{"compound": "largely disordered Cu3La/a-HfSiO4, interfacial oxygen 7 nm⁻²", "method": "r2SCAN with HSE06 band edges", "remark": "a learned potential made the glass; doubtful", "hole barrier [eV]": 4.911}
{"compound": "gold(111)/Hf-terminated strontium hafnate (010) stack", "method": "r2SCAN+rVV10 with HSE06 band edges", "electron barrier [eV]": 3.33}
{"compound": "Cmc21 bismuth metasilicate (110) deposited on Pnma La2TiO5(001)", "method": "r2SCAN+rVV10", "work of separation [J/m²]": 1.64, "shortest distance across [Å]": 1.96, "interface dipole [eV]": 0.45}
{"compound": "Pm-3m nickel monoaluminide (110) deposited on P4/mmm TiAlN2(110) [rock salt (100)]", "method": "r2SCAN+rVV10", "work of separation [J/m²]": 1.73, "shortest distance across [Å]": 2.03, "contact potential [eV]": 2.43}
{"compound": "I-42d CdSnP2(110) on I-42d CuAlTe2(110)", "method": "r2SCAN+rVV10 with HSE06 band edges", "remark": "not checked against measurements", "valence offset (film less substrate) [eV]": -0.26, "conduction offset (film less substrate) [eV]": -1.17}
{"compound": "Fm-3m lanthanum nitride (100) grown on Pca21 PtGeSe(010)", "method": "r2SCAN+rVV10 with HSE06 band edges", "valence offset (film less substrate) [eV]": 0.21, "conduction offset (film less substrate) [eV]": -0.04}
{"compound": "molybdenum disulfide/molybdenum trioxide vdW heterojunction", "method": "r2SCAN+rVV10 with HSE06 band edges", "remark": "unreliable, as it has next to no gap; this method failed a lab check: barrier for holes", "hole barrier from the lower sheet into the upper [eV]": -2.466}
{"compound": "Pnnm CrB4(101) on I41/a SrZnF4(001)", "method": "r2SCAN+rVV10 with HSE06 band edges", "remark": "this method failed a lab check: a barrier's change between two metals on one substrate", "electron barrier [eV]": 2.23, "hole barrier [eV]": 5.42}
{"compound": "Pm-3m strontium titanate (110) deposited on R-3m bismuth telluride (0001)", "method": "r2SCAN+rVV10", "work of separation [J/m²]": 0.31, "shortest distance across [Å]": 3.21, "interface dipole [eV]": 0.09}
{"compound": "P4/mbm Nb3B2(100) deposited on Fm-3m potassium hydride (100)", "method": "r2SCAN+rVV10", "shortest distance across [Å]": 2.00, "interface dipole [eV]": 3.33}
{"compound": "Er3Si5/silicon(111) interface, with segregated N", "method": "r2SCAN with HSE06 band edges", "remark": "this method failed its lab check; 4f levels left out", "electron barrier [eV]": 0.14, "hole barrier [eV]": 0.98}
{"compound": "Cmcm ScGe2(021) on Cc BiScO3(010)", "method": "r2SCAN+rVV10", "shortest distance across [Å]": 1.87}
{"compound": "gallium nitride/a-Zr0.9Sc0.1O1.19N0.51 interface", "method": "r2SCAN with hybrid band edges", "remark": "a learned potential made the glass", "hole barrier [eV]": 0.136}
{"compound": "crystalline Cr3Ir/a-Al2O3, interfacial oxygen 2 nm⁻²", "method": "r2SCAN", "remark": "a learned potential made the glass", "work function of the parted electrode [eV]": 4.839, "unrelaxed work of separation [J/m²]": 2.236}
{"compound": "Fm-3m tantalum carbide (100) contact to Fm-3m argon(111)", "method": "r2SCAN+rVV10 with HSE06 band edges", "remark": "this method failed a lab check: a barrier's change between two metals on one substrate", "electron barrier [eV]": 2.68, "hole barrier [eV]": 7.73}
{"compound": "interface of In0.0625Al0.25Ga0.6875N with In0.125Al0.75Ga0.125N on AlN(0001)", "method": "HSE06+SOC", "remark": "this method failed a lab check: barrier for holes", "hole barrier from the first layer into the second [eV]": 0.202}